{"compound": "OH-terminated α-cristobalite SiO2(101) with 4.9 single Si-OH groups per nm²", "system": "band of the O-H stretch of weakly hydrogen-bonded OH bonded to Si (the higher in wavenumber of 2 such; 2 modes per cell) at the reacting site before the step O-H* + SiMe3(NEt2) → O-SiMe2(NEt2)* + CH4, 1.6 nm² cell", "method": "r2SCAN+rVV10", "remark": "such values missed their lab check in r2SCAN+rVV10; rough for a hydrogen-bonded group", "anharmonic wavenumber (Morse estimate) [cm-1]": 3582}